Within r2SCAN+rVV10, LiTiF5 [P4/n] is found to have a formation enthalpy of -3.56 eV/atom. rhombohedral Lu2Rh3Ge [R-3m, no. 166] was studied in r2SCAN meta-GGA, where its formation enthalpy equals -0.95 eV/atom. Within r2SCAN+rVV10, Cs2AuOBr [C2221] is found to have a formation enthalpy of -1.31 eV/atom. Within DFT (PBEsol), orthorhombic Np2Pt3Si4 [Cmcm, no. 63] is found to have a formation enthalpy of -0.64 eV/atom. monoclinic NiPdP2S2 [P2_1, no. 4] was studied in r2SCAN meta-GGA, where its formation enthalpy equals -0.43 eV/atom. TiV4C4 [I4/m] was studied in r2SCAN meta-GGA, where its formation enthalpy equals -0.69 eV/atom. orthorhombic CsSrBr3 [Pnma, no. 62] was studied in DFT (PBE), where its formation enthalpy equals -2.04 eV/atom. HgPdCl6 [R-3] was studied in r2SCAN+rVV10, where its formation enthalpy equals -0.65 eV/atom. Within r2SCAN meta-GGA, rhombohedral NaPd2P [R-3m, no. 166] is found to have a formation enthalpy of -0.37 eV/atom. orthorhombic LaAu [Pnma, no. 62] was studied in r2SCAN meta-GGA, where its formation enthalpy equals -0.90 eV/atom. Within r2SCAN meta-GGA, triclinic Li8Tc6O25 [P1, no. 1] is found to have a formation enthalpy of -1.79 eV/atom. LiNb(AsO4)2 [C2/m] was studied in r2SCAN+rVV10, where its formation enthalpy equals -1.91 eV/atom.